Simulation summary

F- and NH-containing amorphous Si3N4 after atomic rearrangement, one impact of a neutral 25 eV Br atom, incident along the normal, aimed at a point 0.1 Å from the highest Si atom, on a line that passes 0.69 Å from F 0.6 Å above the top and 0.10 Å from Si 0.8 Å below the top, slab at 0 K; PBEsol on r2SCAN geometries (remark: not checked against measurements; one trajectory, not a mean; a learned potential made the glass); post-impact energy change, relaxed slab holding the Br plus departed species at rest, referenced to the pristine slab plus free projectile 3.81 eV
post-reaction complex of the abstraction In(CH3)3 + O → In(CH2)(CH3)2 + OH in the gas phase, triplet; PBE0-D3(BJ)//ωB97X-D3(BJ) (remark: not checked against measurements); H_rel (298 K, separated reactants as zero) -146.9 kJ mol⁻¹
gas-phase dissociation As(iPr)3 → As(iPr)2 + iPr; ωB97M-V//ωB97X-D3(BJ) (remark: not checked against measurements); BDE(0 K) 2.43 eV
SiC (F-43m, No. 216), substitutional Ga on the Si site at the Si-core 30° Shockley partial, Burgers vector 1/6⟨112⟩, line along ⟨110⟩, glide plane (111), core structure: glide set, with its core atoms paired along the line, one defect per 12.3 Å of line; dielectric-dependent r2SCAN hybrid on r2SCAN geometries (remark: the same calculation in r2SCAN missed its lab check in Si); E_b to the dislocation (E_b > 0 attractive), E_F at midgap, q_core = +1, q_bulk = -1 1.10 eV